DFT results

compound & system & method & remark & result \\
\hline
isolated neutral Co–Cs diatomic system & lowest electronic state found & scalar-relativistic r2SCAN & - & energy of the next electron configuration found above the lowest (0.4 Å apart) 0.93 eV; energy of the next electron configuration found above the lowest (0.5 Å apart) 0.02 eV; energy of the next electron configuration found above the lowest (0.6 Å apart) 0.31 eV; energy of the next electron configuration found above the lowest (0.7 Å apart) 0.97 eV; energy of the next electron configuration found above the lowest (1.6 Å apart) 0.84 eV; energy of the next electron configuration found above the lowest (1.8 Å apart) 0.20 eV \\
gas-phase electron-impact dissociative ionization HfHCl$_3$ + e⁻ → H⁺ + HfCl$_3$ + 2e⁻ & - & CCSD(T)//ωB97X-D3(BJ) & not checked against measurements & thermochemical threshold energy at 0 K 16.85 eV \\
gas-phase reaction SiCl3(CH2CH2CH3) + Si(O)(OSiH3)3 → SiCl3(CHCH2CH3) + Si(OH)(OSiH3)3 & second reactant: a molecular model of a non-bridging oxygen, which is an Si-O radical; surface modeled: silica & transition-state theory with Eckart tunneling on ωB97M-V//ωB97X-D3(BJ) & not checked against measurements; overstated, as the saddle lies below the reactants & log10 of the rate constant in cm³ molecule⁻¹ s⁻¹ (100 °C, high-pressure limit) -15.0; log10 of the rate constant in cm³ molecule⁻¹ s⁻¹ (200 °C, high-pressure limit) -15.5; log10 of the rate constant in cm³ molecule⁻¹ s⁻¹ (300 °C, high-pressure limit) -15.8; log10 of the rate constant in cm³ molecule⁻¹ s⁻¹ (400 °C, high-pressure limit) -16.0 \\
bare W(110) & surface W atom (bonded to 10 W, and to O of the adsorbate; 0.1 Å above the adsorbate-free surface's top heavy atom; one of 2 alike) beside reacted Si(OEt)4 (split into C6H15O3Si (on W) and C2H5O (on W)), coverage 0.88 per nm² & r2SCAN+rVV10 & other products may be lower & shortest bond length W-W 2.73 Å; longest bond length W-W 3.22 Å; bond length W-O (to the adsorbate) 2.18 Å \\